DFT results

Calculations on an In atom (bonded to 2 C and O, and to O of the surface) of intact adsorbed InMe2(OiPr) on α-cristobalite SiO2(101) surface with 4.9 single silanol groups per nm² (surface coverage 0.61 nm⁻²) with r2SCAN+rVV10 (remark: at best metastable, as a reacted form is lower) yield a d(In–C) of 2.14 Å, a d(In–O) of 2.16 Å, a r(In_ads–O_surf) of 2.37 Å and a perpendicular height above the outermost heavy atom of the adsorbate-free substrate of 1.9 Å.